{"compound": "Rh₂Ca₁₃ (1 0 -3) surface", "space_group": "No. 2", "system": "outermost layer Rh2Ca13, subsurface Rh2Ca13", "method": "r2SCAN", "work function [eV]": 2.87}
{"compound": "Mn₆ZrGe₆ (0001) surface", "space_group": "No. 191", "system": "outermost layer 2 Ge, subsurface Ge", "method": "r2SCAN", "work function [eV]": 5.07}
{"compound": "InCa₂LiGe₂ (1 0 0) surface", "space_group": "No. 62", "system": "outermost layer Li (out of LiCa), subsurface Ca (out of LiCa) and CaIn", "method": "r2SCAN", "work function [eV]": 2.47}
{"compound": "RhB", "space_group": "P63/mmc", "system": "(0001) surface, ending in half a plane of Rh over B", "method": "r2SCAN", "work function [eV]": 4.43}